Computed values

O vacancy with added 2 H near the interface of SiO2 on the polar faces of 4H-SiC, 0.9 Å into the amorphous SiO2 from interface 1, the Si face, (0001), of 4H-SiC against SiO2 / HSE (remark: one site in one model; the passivant doesn't stay bonded at the defect) / net spin moment, q = +4 0.00 μ_B
V_O–Cl complex near the a-SiO₂/a-InGaZnO₄ interface, 0.3 Å into the amorphous SiO2 from interface 1 / HSE (remark: one site in one model) / net spin moment, q = +1 0.00 μ_B / shortest interatomic distance from the Cl atom to a bonded neighbour, Si, charge state +1 2.115 Å / IAO partial charge on Cl (charge state +1) -0.24 e